Calculated properties

crystal, symmetry, system, functional, remark, result
dissociation of adsorbed AlCl3 into adsorbed AlCl2 and adsorbed Cl on the Al-terminated (110) surface of Al3Ta precovered with 8.6 Cl per nm², -, 1.4 nm² cell, harmonic transition-state theory on r2SCAN+rVV10//rev-vdW-DF2, "the same calculation in rev-vdW-DF2 missed its lab check on clean surfaces' barriers; the surface itself rearranges; the layer rearranges into a higher form than its reference, and a lower one may exist; an adsorbed state may be short-lived; the layer has a lower arrangement that the search missed; the barrier may be far too high, as the path may not begin at the reactant's lowest pose; may include a further rebuilding of the surface; no saddle, and the path may rise further; may be too fast, as any rise to the separated fragments isn't counted; the reactant is unbound in this method, so this means little", log10 of the rate constant of the forward reaction in s⁻¹ at 200 °C 3.0; log10 of the rate constant of the forward reaction in s⁻¹ at 300 °C 4.4; log10 of the rate constant of the forward reaction in s⁻¹ at 400 °C 5.4
"tetragonal BaTiO3 (001) (space group P4mm) grown on SrO-terminated SrRuO3(001) and capped by SrO-terminated SrMoO3(001), in short circuit", -, "17 cation planes thick, ending in TiO2, cubic perovskite SrRuO3 and cubic perovskite SrMoO3 strained to fit the film, abrupt single-domain model, polarized away from the top interface", PBEsol on r2SCAN+rVV10 geometries, "the same calculation in HSE06 missed its lab check; sensitive to the k-mesh; sensitive to spin; a band edge is near the Fermi level in r2SCAN+rVV10, so carriers may spill into the film", n-type Schottky barrier with polarisation pointing away from the interface 0.25 eV; electron injection barrier at the electrode to which the polarization points -0.01 eV; hole barrier height for polarization directed away from the interface 1.57 eV; hole barrier height for polarization directed toward the interface 1.83 eV
4H-SiC, -, "Nb-for-Si substitution, 4H polytype, charge 0, spin 1/2, on the quasi-cubic site of Si, about C1 symmetry, nucleus: Si with 4 C at 1.86 to 1.90 Å, 3.22 Å from the atom with the most spin", PBEsol on HSE06 geometries, not fully relaxed, net spin within the atom's Voronoi cell 0.014 electrons
reaction Ni(iPr-amd)2* → Ni(CH3CH(CH3)NC(CH2)NCH(CH3)CH3)(iPr-amd)* + H* on Ni/Si-terminated NiSi(111) precovered with 0.6 iPr-amd per nm², -, "1.54 nm² cell, iPr-amd: N,N'-diisopropylacetamidinate", rev-vdW-DF2, this method missed its lab check on clean surfaces' barriers; the clean surface was searched harder than the layer; it binds differently on the clean surface, "transition-state destabilization relative to the clean surface, both energies referenced to the gas (positive = less stable) 1.52 eV"
the aqueous cleavage of the Ge-O bond of Ge(GeH3)(OH)2-OGeH3 (a cluster model of germanium's native oxide) by HCl, -, "3 further explicit waters, etchant at 1 mol/L, its parts already together, associative path", PBE0-D3(BJ)/SMD//B3LYP-D4, this method missed its lab check, maximum Gibbs energy rise from the reactants or any minimum to a later transition state at 25 °C 21.4 kJ mol⁻¹; log10 of the pseudo-first-order Eyring rate constant per bond in s⁻¹ at 25 °C and 1 mol/L preassociated etchant 9.1
HfSiO4, I41/amd, "Si on Hf's site next to Si on Hf's site, charge -1, spin 1/2, about C1 symmetry, nucleus: O with 2 Si at 1.66 to 1.67 Å and 1 Hf at 2.31 Å, 1.67 Å from the atom with the most spin", PBEsol on HSE06 geometries, this charge is never the stable one, ¹⁷O isotropic hyperfine coupling constant -36.7 MHz; anisotropic part b of the ¹⁷O hyperfine interaction (A∥ = a_iso + 2b) -6.24 MHz; ¹⁷O quadrupolar coupling constant CQ -4.51 MHz; net spin within the atom's Voronoi cell 0.038 electrons
reaction Ir(CH2CHCHCH2)(Cp)* → Ir(CH2CHCHCH2)* + (Cp)* on Ir(211) precovered with 7.7 NH per nm², -, 1.82 nm² cell, harmonic transition-state theory on optB88-vdW//rev-vdW-DF2, "the same calculation in rev-vdW-DF2 missed its lab check on clean surfaces' barriers; may be too fast, as any rise to the separated fragments isn't counted", log10 of the rate constant of the forward reaction in s⁻¹ at 200 °C -1.9; log10 of the rate constant of the forward reaction in s⁻¹ at 300 °C 0.5; log10 of the rate constant of the forward reaction in s⁻¹ at 400 °C 2.2
amorphous In-Ga-Zn oxide (In:Ga:Zn = 3:1:1), -, "O atom (bonded to 3 In and 1 Ga at 2.02 to 2.58 Å), defect-free, quenched sample 8", HSE06 on r2SCAN geometries, such values missed their lab check; a learned potential made the glass, ¹⁷O quadrupole coupling C_Q (eQV_zz/h) 4.26 MHz